bimolecular gas-phase exchange RhH(CO)<sub>4</sub> + Zn(C<sub>2</sub>H<sub>5</sub>)<sub>2</sub> → Rh(C<sub>2</sub>H<sub>5</sub>)(CO)<sub>4</sub> + ZnH(C<sub>2</sub>H<sub>5</sub>) by ωB97X-D3(BJ) → r(Rh–C) for the bond formed in the first product 2.14 Å, Rh-C Mayer BO (bond formed, product 1) 0.86, Hirshfeld charge q(Rh) in the first product 0.21 e, length of the newly formed Zn–H bond in the second product 1.54 Å, Mayer bond index for the Zn-H bond formed in the second product 0.94, Hirshfeld atomic charge of Zn in the second reaction product 0.41 e